AFQMC on cohesion (with the RPA's size correction) predicts that dilithium oxalate (Li2C2O4) in P21/c, No. 14 has an E_coh (AFQMC) of 5.39 eV per atom and a relative correlation contribution to the cohesive energy of 34 %.

AFQMC on cohesion (with the RPA's size correction) predicts that B2CN2 in R3m, No. 160 has an E_coh (AFQMC) of 6.85 eV per atom and a relative correlation contribution to the cohesive energy of 31 %.

AFQMC on cohesion (with the RPA's size correction) predicts that beryllium silicon nitride (BeSiN2) in P-4m2, No. 115 has an E_coh (AFQMC) of 5.89 eV per atom and a relative correlation contribution to the cohesive energy of 33 %.

AFQMC on cohesion (with the RPA's size correction) predicts that rorisite (calcium chlorofluoride) in P4/nmm, No. 129 has an E_coh (AFQMC) of 4.87 eV per atom and a relative correlation contribution to the cohesive energy of 23 %.

AFQMC on cohesion (with the RPA's size correction) gives PbCdTeO6 in P312 an E_coh (AFQMC) of 3.74 eV per atom and a relative correlation contribution to the cohesive energy of 61 %.

AFQMC on cohesion (with the RPA's size correction) gives rubidium calcium hydride (RbCaH3) in Pm-3m, No. 221 an E_coh (AFQMC) of 2.43 eV per atom and a relative correlation contribution to the cohesive energy of 25 %.

Experimentally, CsH (Fm-3m) has a cohesive energy of 82 kcal/mol (atomization energy per formula unit). AFQMC on cohesion (with the RPA's size correction) predicts that rock-salt caesium hydride in Fm-3m, No. 225 has an E_coh (AFQMC) of 1.84 eV per atom and a relative correlation contribution to the cohesive energy of 37 %.

AFQMC on cohesion (with the RPA's size correction) predicts that magnesium nitride chloride (Mg2NCl) in R-3m, No. 166 has an E_coh (AFQMC) of 3.75 eV per atom and a relative correlation contribution to the cohesive energy of 38 %.

When AlSb (F-43m) is measured, the cohesive energy is 160 kcal/mol, or 3.47 eV per atom (ZnS type, atomization enthalpy at 298 K, thermochemical cycle). AFQMC on cohesion (with the RPA's size correction) predicts that AlSb in F-43m has an E_coh (AFQMC) of 3.48 eV per atom and a relative correlation contribution to the cohesive energy of 46 %.

AFQMC on cohesion (with the RPA's size correction) predicts that Be2CaB2O6 in P1, No. 1 has an E_coh (AFQMC) of 6.32 eV per atom and a relative correlation contribution to the cohesive energy of 27 %.

AFQMC on cohesion (with the RPA's size correction) gives CuKF4 in C2/m, No. 12 an E_coh (AFQMC) of 3.26 eV per atom and a relative correlation contribution to the cohesive energy of 36 %.

AFQMC on cohesion (with the RPA's size correction) predicts that antifluorite dicalcium silicide has an E_coh (AFQMC) of 3.28 eV per atom and a relative correlation contribution to the cohesive energy of 38 %.

AFQMC on cohesion (with the RPA's size correction) predicts that CdRb2F4 in I4/mmm, No. 139 has an E_coh (AFQMC) of 3.61 eV per atom and a relative correlation contribution to the cohesive energy of 30 %.

AFQMC on cohesion (with the RPA's size correction) predicts that CaC2-type barium dicarbide has an E_coh (AFQMC) of 5.78 eV per atom and a relative correlation contribution to the cohesive energy of 29 %.

AFQMC on cohesion (with the RPA's size correction) gives half-Heusler LiZnAs in F-43m an E_coh (AFQMC) of 2.60 eV per atom and a relative correlation contribution to the cohesive energy of 47 %.

AFQMC on cohesion (with the RPA's size correction) predicts that tetragonal γ-lithium aluminium oxide has an E_coh (AFQMC) of 5.69 eV per atom and a relative correlation contribution to the cohesive energy of 28 %.

AFQMC on cohesion (with the RPA's size correction) gives LiBeP in P4/nmm an E_coh (AFQMC) of 3.58 eV per atom and a relative correlation contribution to the cohesive energy of 37 %.

AFQMC on cohesion (with the RPA's size correction) predicts that CdPbF6 in R-3, No. 148 has an E_coh (AFQMC) of 3.41 eV per atom and a relative correlation contribution to the cohesive energy of 38 %.

When AgBr (Fm-3m) is measured, the cohesive energy is 2.55 eV per atom. AFQMC on cohesion (with the RPA's size correction) gives B1 silver monobromide an E_coh (AFQMC) of 2.65 eV per atom and a relative correlation contribution to the cohesive energy of 42 %.

AFQMC on cohesion (with the RPA's size correction) gives Li2BeSiO4 in I-4 an E_coh (AFQMC) of 5.70 eV per atom and a relative correlation contribution to the cohesive energy of 28 %.

AFQMC on cohesion (with the RPA's size correction) gives NaAsTeO6 in P312, No. 149 an E_coh (AFQMC) of 3.97 eV per atom and a relative correlation contribution to the cohesive energy of 59 %.

AFQMC on cohesion (with the RPA's size correction) predicts that Li2MgH4 in Pbam has an E_coh (AFQMC) of 2.41 eV per atom and a relative correlation contribution to the cohesive energy of 26 %.

AFQMC on cohesion (with the RPA's size correction) predicts that KLiSO4 in P31c has an E_coh (AFQMC) of 4.42 eV per atom and a relative correlation contribution to the cohesive energy of 41 %.

AFQMC on cohesion (with the RPA's size correction) predicts that CsCuH2 in Fd-3m has an E_coh (AFQMC) of 2.39 eV per atom and a relative correlation contribution to the cohesive energy of 47 %.